Calculated properties

| compound | space group | system | theory | remark | electron work function [eV] |
|---|---|---|---|---|---|
| AlCu3 | No. 59 | suspended (100)-oriented film, 1.47 nm in thickness,, with the a axis shorter than b, 7 atomic layers | RPBE on rescaled r2SCAN geometries | this method missed its lab check on elements' work functions | 4.62 |